First-principles data

HSE06-D3(BJ)//r2SCAN+rVV10 predicts that the etch step (*O)2SiF2 + HCl(g) + H2O(g) → (*O)SiClF2 + *OH + H2O(g) (HCl breaking the Si-O back bond, with H2O as the proton's relay) on α-quartz SiO2(0001) with a silanol number of 9.7 OH/nm² (all geminal) (1.44 nm² cell) (remark: r2SCAN+rVV10 missed its lab check on barriers; a higher saddle may lie on the way; a lower adsorbed state, with the proton already passed, may exist; the saddle covers only a later part of the step) has an activation barrier (from the adsorbed state) of 1.67 eV. RPBE//r2SCAN+rVV10 gives the reaction Cl* + H* → HCl(g) (recombinative desorption) with one atom from each of two neighbouring top atoms that aren't dimerised (GeH-Cl and GeH-H) on hydrogen-passivated (2×1) reconstruction of the silicon (001) surface, outside the reaction site (2.36 nm² cell) (remark: r2SCAN+rVV10 missed its lab check on barriers; a higher saddle may lie on the way; a lower path may exist; the surface rearranged as it relaxed) an activation barrier of 1.59 eV and a reverse barrier (from the adsorbed products) of 1.53 eV.